Calculated properties

According to PBEsol on rescaled r2SCAN geometries, an isolated 0.69 nm thick (100) slab of NbAs (space group I4<sub>1</sub>md) (4-atomic-layer slab, ordered H adsorption on the top side at a coverage of 2.4 × 10¹⁴ atoms/cm², conduction along [010] at 300 K) (remark: not checked against measurements; a slightly lower magnetic state may exist) has a ballistic conductance per width G/W at -0.2 eV relative to the Fermi level of 3.09 G₀/nm, a ballistic conductance per width G/W at -0.1 eV relative to the Fermi level of 3.13 G₀/nm, a ballistic conductance per width G/W at +0.1 eV relative to the Fermi level of 3.47 G₀/nm and a ballistic conductance per width G/W at +0.2 eV relative to the Fermi level of 2.55 G₀/nm.

At the scalar-relativistic r2SCAN level, an isolated Ca⁰–Hf⁰ atom pair (lowest electronic state found, interaction energy divided by the bare nuclear Coulomb repulsion) (remark: not checked against measurements) shows a φ(r = 0.3 Å) of 0.119, a φ(r = 0.35 Å) of 0.0927, a φ(r = 0.4 Å) of 0.0727, a φ(r = 0.45 Å) of 0.0570, a φ(r = 0.5 Å) of 0.0452 and a φ(r = 0.6 Å) of 0.0297.

At the r2SCAN on HSE06 geometries level, the H-N pair (H<sub>i</sub>–N<sub>O</sub>) in bixbyite In<sub>2</sub>O<sub>3</sub> (charge +1, spin 1/2, about C1 symmetry, nucleus: In with 4 O at 2.07 to 2.23 Å and 1 N at 2.15 Å, 2.15 Å from the atom with the most spin) (remark: this charge is never the stable one) shows a ¹¹⁵In nuclear quadrupole coupling constant of 152 MHz and a net spin within the atom's Voronoi cell of -0.008 electrons.

At the HSE06 on r2SCAN geometries level, a Ga atom (bonded to 4 O at 1.83 to 1.88 Å) (the higher in coupling of 2 such) in amorphous In-Ga mixed oxide with a molar In-to-Ga ratio of 3:1 (pristine, quenched model 2) (remark: such values missed their lab check; a learned potential made the glass) shows a NQCC C_Q for Ga-71 of 18.3 MHz.

At the r2SCAN meta-GGA level, an O atom (bonded to 3 Ga; 2.86 Å from the defect) at an O vacancy (charge 0; the missing O was bonded to 2 Ga and 1 Zn; nearest metals Ga at 1.6 Å, Ga at 1.6 Å, Zn at 2.9 Å, Zn at 3.4 Å and Zn at 3.4 Å) in amorphous Ga-Zn mixed oxide with a molar Ga-to-Zn ratio of 1:2 (remark: not checked against measurements; a learned potential made the glass; includes a lasting rearrangement of the glass; with the core hole its sign may differ) shows an initial-state O 1s core-level binding energy shift relative to the O average in the defect-free film of 0.09 eV and an initial-state O 1s core-level binding energy shift relative to the same atom in the defect-free structure of -0.34 eV.

According to rev-vdW-DF2//r2SCAN+rVV10, the etch step *Zr + *OH + HF(g) → *Zr-F + H2O(g) (HF turning OH into H2O) on hydroxylated monoclinic ZrO2(-111), with 2.3 terminal OH, 2.3 bridging OH and 2.3 H2O per nm² (A<sub>cell</sub> = 1.33 nm²) (remark: not checked against measurements; a better way to the gas may need less) has an E<sub>des</sub> of the gaseous product of 1.05 eV.

According to HSE06 hybrid DFT, interstitial O in monoclinic HfO2 (space group P21/c) (charge +1, spin 1/2, about C1 symmetry, nucleus: Hf with 8 O at 2.04 to 2.77 Å, 2.77 Å from the atom with the most spin) (remark: the isotropic part lacks core polarization) has a ¹⁷⁷Hf A-tensor eigenvalue of smallest magnitude of 2.24 MHz, a principal component of A(¹⁷⁷Hf) with the second-largest magnitude of 3.15 MHz and a largest-magnitude principal value of the ¹⁷⁷Hf hyperfine tensor of 7.77 MHz.

According to PBE0-D3(BJ)//ωB97X-D3(BJ), gaseous NbF5(PH3) (name: pentafluoro(phosphine)niobium) (remark: not checked against measurements) has a vertical IE of 11.62 eV, an EA (vertical) of 0.77 eV, an adiabatic electron affinity of 1.59 eV and a first VDE of the corresponding monoanion of 2.27 eV.

According to rev-vdW-DF2, CH<sub>2</sub>N* → HCN* + H* on C49 TiSi<sub>2</sub>(021) (Si-terminated, a < c < b setting) (remark: this method missed its lab check) has an energy barrier for the surface reaction from the adsorbed initial state of 0.83 eV.

At the DFT (PBEsol) level, interstitial C at the coincidence interface of B20 CoSi(001) with bcc Ta(110) (one solute atom per 1.15 nm², matched at 6:15 surface cells, rotated by 1°, Ta strained by 2.7% and -3.2%) (remark: the same calculation in r2SCAN missed its lab check; an idealized interface, with no sites tried inside the Ta; the interface was relaxed in a higher electronic state; the conductor would break within itself first) shows a solute-induced change in the work of separation per solute atom in the Rice-Wang model, solute on the Ta side after fracture (negative = embrittling) of -0.51 eV.

At the r2SCAN-D4//ωB97X-D3(BJ) level, gaseous CCl2I (name: dichloroiodomethyl radical) shows an adiabatic ionization energy (AIE) of 7.80 eV.

According to rev-vdW-DF2, SiH adlayer on the Si-terminated MoSi<sub>2</sub>(112) surface (tetragonal phase) (slab cell with a surface area of 1.24 nm²) (remark: may be far too high, as forms that rebuild the surface were set aside) has a work function of the adsorbate-covered surface at 4.8 per nm² of 4.49 eV and an average Bader charge per adsorbate at a coverage of 4.8 nm⁻² of 0.02 e.